| Compound | Space group | Case | Theory | Remark | Top optical phonon [cm-1] |
|---|---|---|---|---|---|
| ZrNbAs | I4/mmm, #139 | -0.8% (001) biaxial strain | PET-OMAD-S (machine-learned potential) | without LO-TO splitting | 262 |
| Ca2AuGa3 | Cm | - | r2SCAN | without LO-TO splitting | 213 |
| In5PBi2Sb2 | C2/m, #12 | - | r2SCAN | without LO-TO splitting | 211 |
| Hf3Zr2S6Se4 | P3m1, #156 | at a pressure of 0.5 GPa | PET-OMat-S+D3(BJ) (machine-learned potential) | without LO-TO splitting | 343 |